Simulation summary

LiAl in I41/amd, Ga substituting for Li, under -0.75% of biaxial strain in the (001) plane, 1 in 16 by PBEsol → average DOS within approximately ±0.4 eV of the Fermi level 0.201 states/eV per atom
B2 TlCa, Hf_{Ca} center, Hf doping level: 6.25% by r2SCAN+D3(BJ) → average DOS within approximately ±0.4 eV of the Fermi level 0.478 states/eV per atom
Ge4Si3C in P3m1, V_{Si}⁰ center (site 1 of 3), calculated in a cell of 32 atoms by PBE → average DOS within approximately ±0.4 eV of the Fermi level 0.151 states/eV per atom
rock-salt scandium mononitride in Fm-3m, V_{N}⁰ center, calculated in a cell of 32 atoms by PBE → average DOS within approximately ±0.4 eV of the Fermi level 0.138 states/eV per atom
Ta3Nb3Ga4 in Amm2, Sn substituting for Ga (site 1 of 3), 25% Sn by PBE → average DOS within approximately ±0.4 eV of the Fermi level 0.402 states/eV per atom
BiAlMg14 in P-6m2, Al_{i}⁰ center, calculated in a cell of 32 atoms by PBE → average DOS within approximately ±0.4 eV of the Fermi level 0.405 states/eV per atom
NbPS in Immm, S_{Nb}⁰ center, calculated in a cell of 30 atoms by r²SCAN → average DOS within approximately ±0.4 eV of the Fermi level 0.332 states/eV per atom
HfTiSi4 in P21/m by LDA → average DOS within approximately ±0.4 eV of the Fermi level 0.269 states/eV per atom
TaNbW2S8 in Pmm2, Bi substituting for S (next to 1 Ta and 2 W), 12.5% Bi by PBE+D3(BJ) → average DOS within approximately ±0.4 eV of the Fermi level 0.391 states/eV per atom
Ag2LaLi in P4/mmm by PW91 → average DOS within approximately ±0.4 eV of the Fermi level 0.636 states/eV per atom
theta-tantalum mononitride by LDA → average DOS within approximately ±0.4 eV of the Fermi level 0.064 states/eV per atom
C49 HfSi2 in Cmcm, neutral Si vacancy (next to 4 Hf and 4 Si), 30-atom cell by optB86b-vdW → average DOS within approximately ±0.4 eV of the Fermi level 0.256 states/eV per atom
Zn2SrSb2 in P-3m1 by PBEsol → average DOS within approximately ±0.4 eV of the Fermi level 0.062 states/eV per atom
TaSi3C4 in P3m1, V_{C}⁰ center (site 1 of 4), calculated in a cell of 32 atoms by GFN1-xTB (tight binding) → average DOS within approximately ±0.4 eV of the Fermi level 0.247 states/eV per atom
InGeSbTe4 in R3m by r2SCAN+rVV10 → average DOS within approximately ±0.4 eV of the Fermi level 0.261 states/eV per atom
AlMoB in C2/c, Ga_{Al} center, 1-in-10 replacement by PBEsol → average DOS within approximately ±0.4 eV of the Fermi level 0.237 states/eV per atom